Calculated properties

With HSE06 on r2SCAN geometries, we obtain for In-doped SiGe (F-43m, 6.25% of Si sites substituted, 1.5×10²¹ cm⁻³) (ordered alloy, neutral dopants in a periodic supercell, undoped r2SCAN lattice parameters, without SOC) (remark: this method missed its lab check) an optical effective mass (undoped host with as many holes in rigid bands) of 0.349 m_e and a unscreened plasma energy (undoped host with as many holes in rigid bands) of 2.41 eV.
With r2SCAN, we obtain for Si3Ge (P-4m2) with Bi on 6.25% of the Ge sites (7.5×10²⁰ cm⁻³) (ordered alloy, periodic array of neutral dopants, at the undoped r2SCAN lattice, no spin-orbit coupling) (remark: the same calculation in HSE06 missed its lab check) an optical effective mass (undoped host with as many electrons in rigid bands) of 0.444 m_e and a unscreened plasma energy (undoped host with as many electrons in rigid bands) of 1.53 eV.